trigonal Zn4S2SeTe (P3m1), P3m1 order with 40% unlike pairs
functional: DFT-LDA
remark: doubtful: it includes the strain energy of another functional's geometry
configurational energy relative to the ordered P3m1 structure containing 20% unlike pairs: 0.694 meV per atom

trigonal Cd4SSeTe2 (P3m1), P3m1 order with 10% unlike pairs
functional: LAK
remark: doubtful: it includes the strain energy of another functional's geometry
configurational energy relative to the ordered P3m1 structure containing 20% unlike pairs: -1.500 meV per atom

trigonal SnGe5Si2 (P3m1), P3m1 order with 40% unlike pairs
functional: DFT-LDA
remark: doubtful: it includes the strain energy of another functional's geometry
configurational energy relative to the ordered P3m1 structure containing 20% unlike pairs: 1.770 meV per atom

trigonal cadmium mercury zinc telluride (Cd2HgZn3Te6) (P3m1), P3m1 order with 30% unlike pairs
functional: PBE+D3(BJ)
remark: doubtful: it includes the strain energy of another functional's geometry
configurational energy relative to the ordered P3m1 structure containing 20% unlike pairs: 0.255 meV per atom

trigonal indium vanadium carbide (InVC2) (P3m1), P3m1 order with 40% unlike pairs
functional: SevenNet-l3i5 (machine-learned potential)
remark: doubtful: a label or description may not fit the structure that was computed
configurational energy relative to the ordered P3m1 structure containing 20% unlike pairs: 24.12 meV per atom

In2GaAlN4 (P3m1), P3m1 order with 40% unlike pairs
functional: PET-OMAD-S (machine-learned potential)
configurational energy relative to the ordered P3m1 structure containing 20% unlike pairs: -3.154 meV per atom

trigonal Hg4S2SeTe (P3m1), P3m1 order with 30% unlike pairs
functional: PBE+D3
configurational energy relative to the ordered P3m1 structure containing 20% unlike pairs: -0.614 meV per atom

trigonal cadmium mercury zinc telluride (Cd2HgZnTe4) (P3m1), P3m1 order with 10% unlike pairs
functional: GGA-PBEsol
configurational energy relative to the ordered P3m1 structure containing 20% unlike pairs: -0.298 meV per atom

trigonal indium gallium scandium nitride (InGaSc2N4) (P3m1), P3m1 order with 10% unlike pairs
functional: RPBE
remark: doubtful: it includes the strain energy of another functional's geometry
configurational energy relative to the ordered P3m1 structure containing 20% unlike pairs: -8.993 meV per atom

trigonal WMoSi2C4 (P3m1), P3m1 order with 40% unlike pairs
functional: SevenNet-l3i5 (machine-learned potential)
configurational energy relative to the ordered P3m1 structure containing 20% unlike pairs: 30.96 meV per atom

trigonal SnSSe (P3m1), P3m1 order with 40% unlike pairs
functional: PET-OMat-S+D3(BJ) (machine-learned potential)
configurational energy relative to the ordered P3m1 structure containing 20% unlike pairs: 2.754 meV per atom

trigonal Ge2SbGaTe5 (P3m1), P3m1 order with 10% unlike pairs
functional: r²SCAN
remark: doubtful: it includes the strain energy of another functional's geometry
configurational energy relative to the ordered P3m1 structure containing 20% unlike pairs: 3.791 meV per atom